Simulation summary

| Compound | Symmetry | Method | Result |
|---|---|---|---|
| monoclinic RbTlHgBr4 | P21/m, #11 | r²SCAN+rVV10 | shortest Hg–Br bond length 2.58 Å; shortest Tl–Br bond length 3.27 Å; shortest Rb–Br bond length 3.41 Å |
| tetragonal SrAu2Ga2 | I4/mmm, #139 | DFT (r2SCAN) | average volume per atom 21.6 A^3/atom |
| Mn3Fe2O8 | C2/m | r²SCAN+U | hole effective mass m_h* normal to the (001) plane 1.4 mₑ; hole effective mass along the b axis 4.5 mₑ; hole mass along the a-axis 16 mₑ |
| orthorhombic Sc5Mo2C7 | Cmmm, #65 | DFT (r2SCAN) | wavelength at the reflectance minimum 700 nm; R at the reflectance dip 39 % |